First-principles data

## VRh8 [I4/mmm]
TASK results
density of states within about 0.2 eV of the Fermi level: 0.984 states/eV per atom

## PtAs2O2 [R-3m]
vdW-DF3-opt2 results
remark: doubtful
density of states within about 0.2 eV of the Fermi level: 0.357 states/eV per atom

## VAg3 [Pm-3m]
r2SCAN results
density of states within about 0.2 eV of the Fermi level: 0.507 states/eV per atom
mean Fermi velocity: 3.887 10⁵ m/s
spin polarisation near the Fermi level: 26.10 %
shear modulus (Hill average): 29.47 GPa
Young's modulus (Hill average): 80.39 GPa
elastic constant C11: 116.8 GPa

## Ni3Cu3Ga2 [Pmmm]
BEEF-vdW results
remark: doubtful
density of states within about 0.2 eV of the Fermi level: 0.386 states/eV per atom